Calculated properties

| formula | symmetry | system | method | remark | surface energy σ [J/m²] |
|---|---|---|---|---|---|
| PdSr<sub>2</sub> | I4/mcm | (100) surface plane, 7.4 Å thick | HISS | doubtful: it includes the strain energy of another functional's geometry | 0.3 |
| Sc<sub>3</sub>Y<sub>4</sub> | I4/mmm | (101) surface plane, 6.8 Å thick | DFT-HSE06 | doubtful: it includes the strain energy of another functional's geometry | 1.1 |
| rock-salt NpTe | - | (110) surface plane, 4.3 Å thick | DFT-r2SCAN | - | 0.6 |
| tetragonal NbYO<sub>4</sub> | I4<sub>1</sub>/a | (001) surface plane, 8.2 Å thick | SCAN+rVV10 | doubtful: it includes the strain energy of another functional's geometry | 1.2 |
| InAg<sub>2</sub>Au<sub>6</sub> | C2/m | (010) surface plane, 6.3 Å thick | PET-OMAD-S (machine-learned potential) | - | 1.1 |
| Ti<sub>2</sub>Sr<sub>2</sub>As<sub>2</sub>OF<sub>2</sub> | I4/mmm | (100) surface plane, 8.0 Å thick | DFT-r2SCAN | - | 1.1 |
| CuAu<sub>2</sub>Sr | R-3m | (11-20) surface plane, 11.1 Å thick | DFT-r2SCAN | - | 0.9 |
| Y5CuGa4 | P4/mmm | (101) surface, 13.7 Å film | DFT (LDA) | doubtful: it includes the strain energy of another functional's geometry | 1.5 |
| Ti2Co | I4/mcm | (100) surface, 11.6 Å film | DFT-HSE06 | doubtful: it includes the strain energy of another functional's geometry | 2.4 |
| Cu5Al2 | R-3m | (10-11) surface, 11.5 Å film | BEEF-vdW | doubtful: it includes the strain energy of another functional's geometry | 1.2 |
| Cu<sub>3</sub>Ni<sub>7</sub> | C2/m | (110) surface plane, 10.1 Å thick | HSEsol | doubtful: it includes the strain energy of another functional's geometry | 1.5 |
| In<sub>2</sub>IrO<sub>6</sub> | Pnnm | (001) surface plane, 17.4 Å thick | optB88-vdW | doubtful: it includes the strain energy of another functional's geometry | 1.5 |
| BaSiTe<sub>3</sub> | P-1 | (010) surface plane, 7.7 Å thick | HSE12 | doubtful: it includes the strain energy of another functional's geometry | 0.2 |
| ScIrCoSn | F-43m | (110) surface, 8.9 Å film | DFT-HSE06 | doubtful: it includes the strain energy of another functional's geometry | 1.6 |
| Ga<sub>2</sub>Au<sub>2</sub>Y | P4/nmm | (100) surface plane, 10.6 Å thick | DFT-HSE06 | doubtful: it includes the strain energy of another functional's geometry | 1.1 |
| K2CuO2 | I4/mmm | (100) surface, 7.7 Å film | DFT-PBEsol | - | 0.4 |